Calculated properties

Task: estimate the DD-PBE0 on HSE06 geometries result for Ir on Zr's site in monoclinic ZrO2 [P21/c] (charge 0, spin 1/2, about C1 symmetry, nucleus: Zr with 7 O at 2.05 to 2.26 Å, 3.2 Å from the atom with the most spin) (remark: not checked against measurements).
Answer: ⁹¹Zr nuclear quadrupole coupling constant (NQCC) -19.6 MHz

Q: What does DD-PBE0 on HSE06 geometries give for the Sr–vacancy complex (Sr_Hf–Vac_O) in ordered Hf0.5Zr0.5O2 [Pc] (polar orthorhombic phase, Hf and Zr in alternate (001) planes, charge -1, spin 1/2, on the O site with 2 Hf and 1 Zr at a mean 2.11 Å, about C1 symmetry, nucleus: Zr with 7 O at 2.04 to 2.27 Å, 3.53 Å from the atom with the most spin)?
A: The ⁹¹Zr nuclear quadrupole coupling constant (NQCC) is 21.7 MHz and the Voronoi spin population of the atom is 0.008 electrons.